Computed values

With optB88-vdW//r2SCAN+rVV10, we obtain for an inhibitor layer of (tert-butyl)(dimethylamino)dimethylsilane (bound by SiMe2(tBu)(NMe2) → SiC8H20N* + ½ H2) on bare (0001) face of ruthenium (1.57 nm² of surface per supercell) (remark: r2SCAN+rVV10 missed its lab check on layers' densities and losses) a reaction energy per newly adsorbed molecule as the surface density rises from 0 to 0.6 molecules/nm² of -1.25 eV. With RPBE//r2SCAN+rVV10, we obtain for an inhibitor layer of 1-hexene (bound by BuCHCH2 → BuCHCH2*) on bare Mo(110) (1.54 nm² cell) (remark: r2SCAN+rVV10 missed its lab check on layers' densities and losses; another form of the layer is likelier) a reaction energy per newly adsorbed molecule as the surface density rises from 0 to 0.7 molecules/nm² of -0.65 eV. Calculations on an inhibitor layer of (dimethylamino)dimethyl(octyl)silane (bound by SiMe2(nOct)(NMe2) + H* → SiC10H23* + C2H7N) on amorphous HfO2 with 6.7 OH/nm² (1.19 nm² of surface per supercell) with optB88-vdW//r2SCAN+rVV10 (remark: r2SCAN+rVV10 missed its lab check on layers' densities and losses; one patch of a glass that a learned potential made; sensitive to the site; this layer may not form) yield a reaction energy per newly adsorbed molecule as the surface density rises from 0 to 0.8 molecules/nm² of -1.95 eV. With rev-vdW-DF2//r2SCAN+rVV10, we obtain for an inhibitor layer of butanethiol (bound by BuSH → C4H9S* + ½ H2) on bare (110) face of tungsten (1.48 nm² of surface per supercell) (remark: r2SCAN+rVV10 missed its lab check on layers' densities and losses) a reaction energy per newly adsorbed molecule as the surface density rises from 0 to 0.7 molecules/nm² of -2.56 eV. Calculations on an inhibitor layer of 1,3-diisopropylimidazol-2-ylidene (bound by IiPr → C9H15N2* + ½ H2) on clean TiN(100) (1.78 nm² of surface per supercell) with rev-vdW-DF2//r2SCAN+rVV10 (remark: r2SCAN+rVV10 missed its lab check on layers' densities and losses; its electronic state is in doubt) yield a reaction energy per newly adsorbed molecule as the surface density rises from 0 to 0.6 molecules/nm² of -1.26 eV. Calculations on an inhibitor layer of 3-hexyne (bound by hexyne → C6H9* + ½ H2) on clean c-TaN(100), distorted (1.54 nm² of surface per supercell) with r2SCAN+rVV10 (remark: this method missed its lab check on layers' densities and losses; its electronic state is in doubt) yield a reaction energy per newly adsorbed molecule as the surface density rises from 0 to 0.6 molecules/nm² of -2.40 eV.